Calculated properties

formula; space group; functional; result; observed
GaAlSb2; R3m; r2SCAN; "ρ_calc 4.84 g/cm^3; energy above the lowest-energy combination of other phases 2 meV per atom; atomisation energy per atom 3.12 eV atom⁻¹"; -
Ta4Nb3Pt; P4/mmm; r2SCAN; "ρ_calc 14.17 g/cm^3; energy above the lowest-energy combination of other phases 6 meV per atom; atomisation energy per atom 7.35 eV atom⁻¹; DOS at the Fermi level 0.62 per eV per atom"; -
Nb2Cr2C3; Cmcm; r2SCAN; "ρ_calc 7.14 g/cm^3; energy above the lowest-energy combination of other phases 183 meV per atom; atomisation energy per atom 6.29 eV atom⁻¹; DOS at the Fermi level 0.38 per eV per atom"; -
Sc3CoGa3; C2/m; r2SCAN; "ρ_calc 5.24 g/cm^3; energy above the lowest-energy combination of other phases 28 meV per atom; atomisation energy per atom 4.20 eV atom⁻¹; DOS at the Fermi level 0.50 per eV per atom"; -
CsErZnTe3; Cmcm; r2SCAN+rVV10; "ρ_calc 5.88 g/cm^3; energy above the lowest-energy combination of other phases -25 meV per atom"; density = 5.916 g/cm³ (orthorhombic, 153 K, calculated from X-ray cell)
calcium telluride; Pm-3m; r2SCAN+rVV10; "ρ_calc 4.70 g/cm^3; energy above the lowest-energy combination of other phases 348 meV per atom; atomisation energy per atom 3.94 eV atom⁻¹"; "CaTe (B1, Fm-3m): density = 4.33 g/cm³; CaTe (Fm-3m): cohesive energy = 662 kJ/mol (heats of formation)"
lithium zinc arsenide; P4/nmm; r2SCAN; "ρ_calc 4.68 g/cm^3; energy above the lowest-energy combination of other phases 74 meV per atom; atomisation energy per atom 2.52 eV atom⁻¹"; LiZnAs (zincblende, F-43m): density = 4.58 g/cm³
Cs2CoO3; Cmce; r2SCAN+U; "ρ_calc 4.76 g/cm^3; energy above the lowest-energy combination of other phases -17 meV per atom"; -
Ca2Pt3Si; R-3m; r2SCANh; "ρ_calc 10.76 g/cm^3; energy above the lowest-energy combination of other phases 2 meV per atom"; -
monoclinic sodium carbonate; -; r2SCAN; "ρ_calc 2.61 g/cm^3; energy above the lowest-energy combination of other phases -234 meV per atom; atomisation energy per atom 4.92 eV atom⁻¹"; density = 2510 kg/m³, or 2.51 g/cm³ (323 to 373 K), cohesive energy = 2809.5 kJ/mol (enthalpy of atomisation at 298 K)
Sr16Y7Bi8TiO48; P1; r2SCANh; "ρ_calc 6.41 g/cm^3; energy above the lowest-energy combination of other phases 23 meV per atom"; -
NaCl-type lutetium monotelluride; -; PBEsol; "ρ_calc 9.54 g/cm^3; energy above the lowest-energy combination of other phases 57 meV per atom; DOS at the Fermi level 0.55 per eV per atom"; -